First-principles data

r2SCAN on r2SCAN+rVV10 geometries gives a free-standing ZrO₂ slab (parent phase: tetragonal P42/nmc, orientation: (101), cation layers: 6) (indexed on a 3.6 × 3.6 × 5.2 Å cell, 1×2 cell, bare, doped with 1 Si for Zr per 91 Å² cell, dopants in the outermost cation layer) (remark: the same calculation in r2SCAN+rVV10 missed its lab check) a segregation energy from the film's middle (negative if favorable) of -0.279 eV per Si.

r2SCAN+rVV10 gives a free-standing (110) film of 6 cation layers cut from rutile (P42/mnm) GeO2 (2×1 cell, bare, doped with 1 Si for Ge per 36 Å² cell, dopants in the outermost cation layer) (remark: this method missed its lab check) a segregation energy from the film's middle (negative if favorable) of 0.117 eV per Si.